Compound; Space group; Case; Functional; Remark; Result
substrate-free film of 8 cation planes cut parallel to (100) from a halite-type ZnO crystal (Fm-3m); -; bare; one-shot HSE06 on r2SCAN+rVV10 orbitals and geometries; "not checked against measurements; the k-mesh can miss a band edge"; depth of the bulk conduction band minimum below the mean vacuum level of the two faces 3.54 eV
LuPt₂Si₂; #139; r2SCAN structure; hybrid DFT (HSE06); -; "(ρ₀λ)_a, constant mean free path 13.0 ×10⁻¹⁶ Ω m²; c-axis ρ₀λ figure of merit in the constant-mean-free-path approximation 9.00 ×10⁻¹⁶ Ω m²; ρλ (constant λ, from direction-averaged σ) 11.3 ×10⁻¹⁶ Ω m²"
dimerized Si(100)-(2×1) surface saturated with one H atom per dimer atom; -; full inhibitor layer of acetic acid (bound by AcOH + H* → C2H3O2* + H2), 1.18 nm² cell, 6.8 molecules per nm²; rev-vdW-DF2//r2SCAN+rVV10; "r2SCAN+rVV10 missed its lab check on layers' densities and losses; this layer may not form"; "average energy change of the reaction per molecule -0.71 eV; reaction energy of re-inserting the least stable molecule into the layer -0.68 eV"
La-doped tetragonal (P42/nmc) ZrO₂ with La on 6.25% of cation sites and compensating vacancies on 1.56% of O sites; -; clamped to the polar phase's (111) plane at -3% biaxial strain, in its own lowest orientation, one quasi-random Zr30La2O63 cell; r2SCAN+rVV10; the tetragonal cell is distorted, and is tetragonal only on average; "unit-cell volume per cation site 35.02 Å³; average biaxial film stress σf (compressive negative) 0.2 GPa"
OH-terminated m-HfO₂(1̄11) (terminal OH: 2.3 nm⁻², bridging OH: 2.3 nm⁻²); -; "N atom (in C6H16HfN2; bonded to 2 C and Hf, and to Hf of the surface) of the adsorbed product of the step O-H* + O-Hf(NEtMe)3* → (O)2Hf(NEtMe)2* + HNEtMe (earlier: Hf(NEtMe)4 binds at O-H and loses NEtMe as HNEtMe), coverage 0.76 per nm²"; r2SCAN ΔSCF on r2SCAN+rVV10 geometries; "its lab check passed, but had no case like this; the product may have lower forms"; binding energy Eb of the nitrogen 1s level with respect to the vacuum level of the surface without adsorbates (calibrated to one measured line) 402.52 eV
amorphous InGaZnO4 (cooled at 270 K/ps); -; "In atom (bonded to 5 O and 1 H; to 6 O without the defect; 2.08 Å from the defect) at an O vacancy holding two H (charge 0; as two H on metals; the missing O was bonded to 2 In and 2 Zn; nearest metals Zn at 1.8 Å, Zn at 2.0 Å, In at 2.2 Å, Ga at 3.4 Å and Ga at 3.5 Å)"; LAK on r2SCAN geometries; "such values missed their lab check, which had only other elements; a learned potential made the glass; includes a lasting rearrangement of the glass"; quadrupole coupling constant C_Q of ¹¹⁵In 228 MHz
the reaction Ru(C2H5)* + H* → Ru* + C2H6* on Ru(0001); -; -; rev-vdW-DF2; "this method missed its lab check; only an estimate, as no saddle converged"; energy barrier measured from the isolated adsorbed reactants 0.82 eV
amorphous In-Ga-Zn oxide (In:Ga:Zn = 1:2:1); -; O atom (bonded to 2 In and 2 Zn at 2.06 to 2.14 Å), defect-free, quenched sample 3; r2SCAN with semicore states; "such values missed their lab check; a learned potential made the glass"; nuclear quadrupole coupling constant C_Q of ¹⁷O 1.83 MHz
clean Cu(111) surface; -; "reaction Hf(NMe2)4 → Hf(NMe2)3* + NMe2* (Hf(NMe2)4 = tetrakis(dimethylamido)hafnium) at a full inhibitor layer of butyl(dimethylamino)dimethylsilane (bound by SiMe2(nBu)(NMe2) → SiC8H20N* + ½ H2; 1.3 per nm²), 1.48 nm² cell"; optB88-vdW//r2SCAN+rVV10; "not checked against measurements; an unconfirmed saddle; the inhibitors move aside, over an unknown barrier"; "ETS − E(separated reactants) 0.04 eV; transition-state energy relative to the adsorbed state 1.13 eV"
pristine (100) surface of TiN; -; "reaction [C4H9S]* + Mo(NMe2)4 → NMe2* + [C4H9S]Mo(NMe2)3 (Mo(NMe2)4 = tetrakis(dimethylamido)molybdenum) at a full inhibitor layer of butanethiol (bound by BuSH → C4H9S* + ½ H2; 5.6 per nm²), less one molecule per cell,, 1.78 nm² cell, gas at 10 Pa"; transition-state theory on r2SCAN+rVV10; "not checked against measurements; from a constrained structure, not a true saddle; its electronic state is in doubt; the final products' energy is unknown; the reference layer relaxed to a lower form; with estimated vibrations"; "log10(net TOF / s⁻¹) at 150 °C, without competing reactions -43.6; log10(net TOF / s⁻¹) at 250 °C, without competing reactions -36.6; log10(net TOF / s⁻¹) at 350 °C, without competing reactions -31.8"
rutile SnO₂; -; (N_O + Hᵢ) complex, charge +1, spin 1/2, about Cs symmetry; DD-PBE0 on HSE06 geometries; a lower, rearranged state exists; "spin population summed over all H atoms 0.00 electrons; spin population summed over all N atoms 0.94 electrons; spin population summed over all O atoms 0.08 electrons; spin population summed over all Sn atoms -0.02 electrons"
subsurface interstitial O under the Al/Ir-terminated IrAl(110) surface; -; 2.0 O atoms/nm², most stable site up to 2.15 Å deep; BEEF-vdW on rescaled rev-vdW-DF2 geometries; the same calculation in rev-vdW-DF2 missed its lab check on pure metals; "absorption energy (μ_O = E(H₂O) − E(H₂), gas-phase references, exothermic negative) 3.22 eV; ΔE relative to on-surface O 3.54 eV"